Crystal & Case & Theory & Remark & Result \\
\hline
aqueous reaction SnF$_{3}$-OSi(OH)$_{3}$ + H$_{3}$PO$_{4}$ (Sn–O cleavage, Sn silicate cluster model) & 3 additional explicit waters, etchant concentration 1 mol/L, via initial coordination of the entering group to the metal & ωB97M-V/SMD//B3LYP-D4 & this method missed its lab check; in ωB97M-V/SMD it lies below a neighboring minimum, so is no barrier from that side; includes the metal's uptake of water; the metal may hold too few waters; forms with a further bridge, which can be much lower, were left out & ΔG of TS2 vs. separated reactants (H transfer, 25 °C) -118.9 kJ mol⁻¹ \\
aqueous cleavage of the Si-O bond of Si(OH)2-O in the ring Si(OH)2O(SiH2O)3 (a cluster model of SiO2) by HF2⁻ with NH4⁺ & with 3 extra water molecules treated explicitly, 1 mol L⁻¹ preassembled etchant, via an associative pathway & r2SCAN-D4/SMD//B3LYP-D4 & this method missed its lab check; in ωB97M-V/SMD it lies below a neighboring minimum, so is no barrier from that side & ΔG of TS2 vs. separated reactants (H transfer, 25 °C) 31.8 kJ mol⁻¹ \\
Si–O bond cleavage in Si(OH)$_{3}$-OSi(OH)$_{2}$F (a cluster model of SiO$_{2}$) by H$_{3}$PO$_{4}$ in aqueous solution & associative attack at 1 molar etchant, with 3 more water molecules included explicitly & r2SCAN-D4/SMD//B3LYP-D4 & this method missed its lab check; in ωB97M-V/SMD it lies below a neighboring minimum, so is no barrier from that side & ΔG of TS2 vs. separated reactants (H transfer, 25 °C) 40.8 kJ mol⁻¹ \\
Y–O bond cleavage in YCl$_{2}$(H$_{2}$O)-OY(OH)$_{2}$(H$_{2}$O) (a cluster model of Y$_{2}$O$_{3}$) by H$_{3}$PO$_{4}$ in aqueous solution & 3 additional explicit waters, etchant concentration 1 mol/L, via initial coordination of the entering group to the metal & ωB97M-V/C-PCM//B3LYP-D4 & this method missed its lab check; includes the metal's uptake of water; the metal may hold too few waters; forms with a further bridge, which can be much lower, were left out & free energy of the second transition state (formation of the Y–O bond) relative to the isolated reactants at 25 °C -221.7 kJ mol⁻¹; ΔG(separated reactants → Int2) at 25 °C, with the bond still intact and a new ligand other than water on the metal -251.4 kJ mol⁻¹; relative Gibbs energy of the third transition state (hydrogen transfer, 25 °C, separated reactants = 0) -176.8 kJ mol⁻¹ \\
breaking of the silicon–silicon bond in SiH$_{3}$-SiH$_{3}$ (a molecular model of silicon) by the HF$_{2}$⁻ ion in water & associative attack at 1 molar etchant, with 4 more water molecules included explicitly & DLPNO-CCSD(T)/CBS//B3LYP-D4 plus ωB97M-V/SMD solvation & this method missed its lab check; no saddle was found, so a constrained structure stands in for it & ΔG(TS2, Si–Si cleavage) vs. separated reactants at 25 °C 100.5 kJ mol⁻¹ \\
rupture of the silicon–oxygen bond of the low-k organosilicate model compound Si(OSiH$_{3}$)$_{2}$(CH$_{3}$)-OSiH$_{3}$ by the combined action of HF and H$_{3}$O⁺ in an aqueous medium & with 3 extra water molecules treated explicitly, 1 mol L⁻¹ preassembled etchant, via an associative pathway & LC-ωPBE-D3(BJ)/SMD//B3LYP-D4 & this method missed its lab check; in ωB97M-V/SMD it lies below a neighboring minimum, so is no barrier from that side & ΔG of TS2 vs. separated reactants (H transfer, 25 °C) 80.2 kJ mol⁻¹; ΔG‡ for Si-O bond cleavage via TS3 measured from the separated reactants at 25 °C 63.5 kJ mol⁻¹ \\
H$_{3}$O⁺-mediated In–As bond hydrolysis in In(OH)$_{2}$(H$_{2}$O)–AsH$_{2}$ (InAs cluster model) in aqueous solution & +1 explicit H2O, [etchant] = 1 M, hydrolytic route & ωB97M-V/SMD//B3LYP-D4 & this method missed its lab check; in ωB97M-V/SMD it lies below a neighboring minimum, so is no barrier from that side; includes the metal's uptake of water; the metal may hold too few waters; with so few waters the separated reactants lie too high, so the etchant seems too reactive & Gibbs free energy change ΔG on going from the separated reactants to the second TS (In–As scission) at 25 °C 2.7 kJ mol⁻¹ \\
oxidation of the Ge–Si bond in the SiGe cluster model Ge(SiH$_{3}$)(OH)$_{2}$-SiH$_{3}$ by H$_{2}$O$_{2}$ in aqueous solution & 1 additional explicit water molecule(s), etchant 1 mol/L, stepwise oxidation & DLPNO-CCSD(T)/CBS//B3LYP-D4 plus ωB97M-V/SMD solvation & this method missed its lab check; no saddle was found, so a constrained structure stands in for it; in ωB97M-V/SMD it lies below a neighboring minimum, so is no barrier from that side & Gibbs free energy change ΔG on going from the separated reactants to the second TS (Ge–Si scission) at 25 °C 97.1 kJ mol⁻¹ \\
aqueous Si–O hydrolysis (cluster: Si(OSiH$_{3}$)$_{2}$Cl-OSiH$_{3}$, model for: SiO$_{2}$, reagent: H2O, assisting species: H$_{3}$PO$_{4}$) & associative attack at 1 molar etchant, with 3 more water molecules included explicitly & ωB97M-V/C-PCM//B3LYP-D4 & this method missed its lab check; a structure keeps a stray imaginary mode & Gibbs free energy change from the isolated reactants to the second transition state (involving 2 H transfers) at 25 °C 68.8 kJ mol⁻¹ \\
the aqueous cleavage of the Si-Br bond of Si(SiH3)3-Br (a cluster model of silicon after a halogen's etch) by water & 4 further explicit waters, in pure water, associative path & LC-ωPBE-D3(BJ)/SMD//B3LYP-D4 & this method missed its lab check; in ωB97M-V/SMD it lies below a neighboring minimum, so is no barrier from that side & Gibbs free energy of TS2 (Si–Br bond cleavage with H transfer) relative to the separated reactants at 25 °C 11.8 kJ mol⁻¹ \\
Ge–O bond cleavage in Ge(OH)-OGeOH (a cluster model of GeO) by H$_{3}$PO$_{4}$ in aqueous solution & associative attack at 1 molar etchant, with 3 more water molecules included explicitly & r2SCAN-D4/SMD//B3LYP-D4 & this method missed its lab check; in ωB97M-V/SMD it lies below a neighboring minimum, so is no barrier from that side & ΔG of TS2 vs. separated reactants (H transfer, 25 °C) -32.6 kJ mol⁻¹ \\
OH⁻-induced rupture of the Si–Si bond in the model SiGe cluster Si(OH)$_{3}$-Si(GeH$_{3}$)$_{3}$ in water & associative attack at 1 molar etchant, with 3 more water molecules included explicitly & ωB97M-V/SMD//B3LYP-D4 & this method missed its lab check; in ωB97M-V/SMD it lies below a neighboring minimum, so is no barrier from that side & ΔG(TS2, Si–Si cleavage) vs. separated reactants at 25 °C 3.8 kJ mol⁻¹ \\
breaking of the Si-O bond in a cluster model of SiO$_{2}$, Si(OSiH$_{3}$)F$_{2}$-OSiH$_{3}$, by H$_{3}$PO$_{4}$ with H$_{3}$O⁺ participation in the aqueous phase & with 3 extra water molecules treated explicitly, 1 mol L⁻¹ preassembled etchant, via an associative pathway & ωB97M-V/C-PCM//B3LYP-D4 & this method missed its lab check; in ωB97M-V/SMD it lies below a neighboring minimum, so is no barrier from that side & ΔG of TS2 vs. separated reactants (H transfer, 25 °C) 67.3 kJ mol⁻¹ \\
oxidation by HO$_{2}$⁻(aq) of the Si-C bond of the Si(OSiH$_{3}$)(OH)$_{2}$-CH$_{3}$ cluster, a model of low-k organosilicate & stepwise oxidative pathway, 1 M etchant, 3 added explicit waters & ωB97M-V/C-PCM//B3LYP-D4 & this method missed its lab check; probably too high, as this functional overestimates saddles with a long O-O bond & relative Gibbs free energy of transition state 2 vs. separated reactants, C–O bond forming, Si–C and O–O bonds breaking and H transfer, at 25 °C 110.7 kJ mol⁻¹ \\
the aqueous cleavage of the Si-N bond of Si(NH2)3-NH2 (a cluster model of silicon nitride) by OH⁻ & 1 further explicit water, etchant at 1 mol/L, associative path & r2SCAN-D4/SMD//B3LYP-D4 & this method missed its lab check; in ωB97M-V/SMD it lies below a neighboring minimum, so is no barrier from that side; with so few waters the separated reactants lie too high, so the etchant seems too reactive & ΔG of TS2 vs. separated reactants (H transfer, 25 °C) 24.3 kJ mol⁻¹ \\
the aqueous cleavage of the Si-Si bond of SiH2(SiH3)-SiH3 (a cluster model of silicon) by OH⁻ & no further explicit waters, etchant at 1 mol/L, associative path & r2SCAN-D4/SMD//B3LYP-D4 & this method missed its lab check; no saddle was found, so a constrained structure stands in for it; with so few waters the separated reactants lie too high, so the etchant seems too reactive & ΔG(TS2, Si–Si cleavage) vs. separated reactants at 25 °C 0.8 kJ mol⁻¹ \\
oxidation of the Ge–Sn bond in the GeSn cluster model GeF$_{3}$-SnH$_{3}$ by HO$_{2}$⁻ in water & stepwise oxidative pathway, 1 M etchant, 3 added explicit waters & PBE0-D3(BJ)/SMD//B3LYP-D4 & this method missed its lab check; no saddle was found, so a constrained structure stands in for it & free energy of the second transition state (formation of the Ge–O bond) relative to the isolated reactants at 25 °C 33.1 kJ mol⁻¹ \\
aqueous-phase rupture of the Ta–O linkage in TaO(OH)$_{2}$-OTaO(OH)$_{2}$, a cluster mimicking Ta$_{2}$O$_{5}$, by a pair of HF molecules & with 3 extra waters treated explicitly, 1 mol L⁻¹ preassembled etchant, metal first coordinates the incoming group & PBE0-D3(BJ)/SMD//B3LYP-D4 & this method missed its lab check; includes the metal's uptake of water; the metal may hold too few waters; forms with a further bridge, which can be much lower, were left out & ΔG‡ of TS2 (Ta–F bond making with H transfer, 25 °C) measured from the separated reactants -80.8 kJ mol⁻¹; ΔG(separated reactants → Int2) at 25 °C, with the bond still intact and a new ligand other than water on the metal -141.0 kJ mol⁻¹ \\
wet HF + H$_{3}$PO$_{4}$ etching of the Si–O bond in Si(OH)$_{2}$–O of the cyclic strained-SiO$_{2}$ model Si(OH)$_{2}$O(SiH$_{2}$O), aqueous & with 3 extra water molecules treated explicitly, 1 mol L⁻¹ preassembled etchant, via an associative pathway & r2SCAN-D4/SMD//B3LYP-D4 & this method missed its lab check; in ωB97M-V/SMD it lies below a neighboring minimum, so is no barrier from that side & Gibbs free energy of TS2 (Si–O bond cleavage with H transfer) relative to the separated reactants at 25 °C -34.3 kJ mol⁻¹ \\
the aqueous cleavage of the Si-B bond of SiH2(OH)-BH3⁻ (a cluster model of boron-doped silicon) by HF2⁻ with NH4⁺ & 3 further explicit waters, etchant at 1 mol/L, its parts already together, direct path with no adduct & PBE0-D3(BJ)/SMD//B3LYP-D4 & this method missed its lab check; no saddle was found, so a constrained structure stands in for it & ΔG of TS2 relative to the separated reactants (Si–F formation and Si–B cleavage, 25 °C) 53.2 kJ mol⁻¹ \\
aqueous etching of the Hf–O linkage of the cluster Hf(OH)$_{3}$-OZr(OH)$_{3}$, a model of doped or mixed HfO$_{2}$, by H$_{3}$PO$_{4}$ & 3 additional explicit waters, etchant concentration 1 mol/L, via initial coordination of the entering group to the metal & LC-ωPBE-D3(BJ)/SMD//B3LYP-D4 & this method missed its lab check; in ωB97M-V/SMD it lies below a neighboring minimum, so is no barrier from that side; a structure keeps a stray imaginary mode; includes the metal's uptake of water; the metal may hold too few waters; forms with a further bridge, which can be much lower, were left out & ΔG of TS2 vs. separated reactants (H transfer, 25 °C) -115.4 kJ mol⁻¹ \\
the aqueous cleavage of the Si-Si bond of SiF2-Si on an edge of a ten-atom cage cut from silicon and capped with H, as on a (100) face (a cluster model of silicon) by F⁻ with NH4⁺ & 3 further explicit waters, etchant at 1 mol/L, its parts already together, associative path & LC-ωPBE-D3(BJ)/SMD//B3LYP-D4 & this method missed its lab check; no saddle was found, so a constrained structure stands in for it; in ωB97M-V/SMD it lies below a neighboring minimum, so is no barrier from that side & ΔG(TS2, Si–Si cleavage) vs. separated reactants at 25 °C 56.1 kJ mol⁻¹ \\
aqueous scission of the Si-Si bond in SiF-Si by HF$_{2}$⁻ together with NH$_{4}$⁺ at the corner of a 10-atom silicon cage terminated with H, a cluster model of Si (111) & with 3 extra water molecules treated explicitly, 1 mol L⁻¹ preassembled etchant, via an associative pathway & ωB97M-V/SMD//B3LYP-D4 & this method missed its lab check; no saddle was found, so a constrained structure stands in for it & ΔG(TS2, Si–Si cleavage) vs. separated reactants at 25 °C 82.9 kJ mol⁻¹ \\
cleavage of the Si-H bond of SiH$_{2}$(CH$_{3}$)-H (a cluster model of hydrogen-rich SiC or SiCO) by HF$_{2}$⁻ in aqueous solution & associative attack at 1 molar etchant, with 3 more water molecules included explicitly & ωB97M-V/SMD//B3LYP-D4 & this method missed its lab check; in ωB97M-V/SMD it lies below a neighboring minimum, so is no barrier from that side & G$_{rel}$ of the second TS (Si–H bond rupture with H transfer, 25 °C, zero at the isolated reactants) 73.1 kJ mol⁻¹ \\